Simulation summary

* SnPt₃S₈ (C2/m, no. 12), biaxially strained by -1.2% in the (100) plane: rev-vdW-DF2 volume 19.5 A^3/atom
* IF₅ (Cmc2₁, no. 36): evGW0@PBEsol calculated direct band gap 9.417 eV
* PdAu2Al4 (R-3m): N12 density of states within about 0.2 eV of the Fermi energy 0.337 states/eV per atom
* W2CrMo (P4/mmm): MACE-MPA-0 (machine-learned potential) stiffness matrix element C44 118.8 GPa, ν (Hill average) 0.326, longitudinal sound velocity vl (polycrystalline) 6.122 km/s, vt (polycrystal) 3.111 km/s, Debye temperature derived from elastic moduli 421.6 K
* thiourea (CH₄N₂S) (Pnma, no. 62), uniaxial strain ε = +2.4% along [001]: HSE06+D3 calculated band gap Eg 4.63 eV
* C₇H₅N₃S₆ (P1̄, no. 2): rVV10 bulk modulus B 16 GPa
* VMo₂ (P3̄m1, no. 164): DFT-r2SCAN calculated band gap Eg 0.00 eV
* Ga2BiSb (P-4m2), P-4m2 order with 67% unlike pairs: DFT-r2SCAN volume 30.4 A^3/atom